Within r²SCAN, the (10-12) surface of Ti2CuN (P63/mmc) is found to have a specific surface energy of 1.9 J/m². Within diode avalanche simulation with ionisation coefficients from HSE06-matched PBE bands and PBE phonons, In$_{4}$AsP$_{3}$ with a thickness of 0.5 µm and a doping concentration of 1 × 10¹⁵ cm⁻³ is found to have a breakdown voltage of 24.1 V. Within r²SCAN+rVV10, Ta$_{2}$NbPb (P4/nmm, no. 129) is found to have a crystallographic density D$_{x}$ of 13.25 g/cc, a cohesive energy per atom of 6.53 eV atom⁻¹ and a density of states at the Fermi energy of 0.90 per eV per atom. The (111) surface of MgIrSn (F-43m) was studied in RPBE, where its H adsorption energy (RPBE) equals -0.51 eV, its RPBE-calculated adsorption energy E$_{ads}$ for OH equals -0.46 eV and its RPBE-calculated ΔE$_{ads}$(H) − ΔE$_{ads}$(OH) equals -0.05 eV.